DFT results

Q: What does rev-vdW-DF2 give for CH3OH* → CH3O* + H* on Ru(0001) already carrying 5.9 × 10¹⁴ O adatoms/cm² (cell cross-section 1.02 nm^2) (remark: this method missed its lab check on clean surfaces' barriers)?
A: The energy barrier for the surface reaction from the adsorbed initial state is 1.02 eV, the reverse reaction barrier with respect to separately adsorbed products is 0.85 eV and the transition-state destabilization relative to the clean surface, both energies referenced to the gas (positive = less stable) is 0.01 eV.

Task: estimate the RPBE//rev-vdW-DF2 result for the reaction Ir(MeCp)(chd)* → Ir(cyclo[C(CH2)CHCHCHCH])(chd)* + H* on Ir(211) precovered with 7.7 NH per nm² (1.82 nm² cell, chd: 1,3-cyclohexadiene) (remark: an adsorbate's ring lies on the surface, and has nearly left its metal; the reactant is unbound in this method, so this means little).
Answer: energy barrier for the surface reaction from the adsorbed initial state 1.09 eV

Q: What does rev-vdW-DF2 give for the reaction Ni(iPr-amd)2* → Ni(iPr-amd)* + iPr-amd* on Al/Ni-terminated NiAl(110) precovered with 1.8 CH3CH(CH2)CH3 per nm² (1.64 nm² cell, iPr-amd: N,N'-diisopropylacetamidinate) (remark: this method missed its lab check on clean surfaces' barriers; the barrier may be far too high, as the path may not begin at the reactant's lowest pose; the surface itself rearranges; the layer rearranges into a higher form than its reference, and a lower one may exist)?
A: The energy barrier for the surface reaction from the adsorbed initial state is 1.56 eV.

Task: estimate the rev-vdW-DF2 result for hydrogen transfer from cyclo[CH2CH2CH2CH2CH]* to the mixed Mo–Si-terminated tetragonal MoSi2(110) surface, giving cyclo[CH2CH2CH2CHCH]* + H* (remark: this method missed its lab check; only an estimate, as no saddle converged).
Answer: energy barrier for the surface reaction from the adsorbed initial state 0.50 eV

Q: What does RPBE//rev-vdW-DF2 give for the reaction Co(iPr-dad)2* → Co(iPr-dad)* + iPr-dad* on Si-terminated CoSi2(111) precovered with 5.4 Cl per nm² (1.49 nm² cell, iPr-dad: 1,4-diisopropyl-1,4-diazabutadiene) (remark: DFT didn't follow the whole path; the reactant is unbound in this method, so this means little)?
A: The energy barrier for the surface reaction from the adsorbed initial state is 1.89 eV.

Task: estimate the RPBE//rev-vdW-DF2 result for dissociation of adsorbed cyclo[C(CH3)(O)CHCHCHCH] into adsorbed MeCp and adsorbed O on Pt(111).
Answer: energy barrier for the surface reaction from the adsorbed initial state 1.15 eV

Q: What does rev-vdW-DF2 give for the reaction Mo(C6H6)2* → Mo(cyclo[CCHCHCHCHCH])(C6H6)* + H* on Mo(321) precovered with 10.8 NH per nm² (1.67 nm² cell) (remark: this method missed its lab check on clean surfaces' barriers; an adsorbed state may be short-lived; it may split as it lands)?
A: The energy barrier for the surface reaction from the adsorbed initial state is 0.64 eV.

Q: What does r²SCAN+rVV10//rev-vdW-DF2 give for Cl loss from adsorbed SiH2Cl2 to give SiH2Cl* and Cl* on the Ni/Si termination of NiSi(111) after preadsorption of 8.6 CO/nm² (cell cross-section 1.16 nm^2) (remark: the same calculation in rev-vdW-DF2 missed its lab check on clean surfaces' barriers; the surface itself rearranges; the barrier may be too high, as the path starts above the reactants' lowest state; the layer rearranges into a higher form than its reference, and a lower one may exist)?
A: The energy barrier for the surface reaction from the adsorbed initial state is 3.08 eV.